Computed values

DFT (PBEsol) run on FeSi (space group Pm-3m), As substituting for Si, 1 in 16 finished: energy of substitution = 2.13 eV
PET-OMat-S (machine-learned potential) run on rhombohedral aluminum zirconium carbide Al4Zr2C5 (space group R-3m), aluminum-site iron (Fe_Al) (site 2 of 2), 1 of 12 replaced finished: energy of substitution = 1.51 eV